We ran PBEsol+D3 on InAlHgTe<sub>4</sub> (C2) and found that its volume is 31.9 Å3/atom.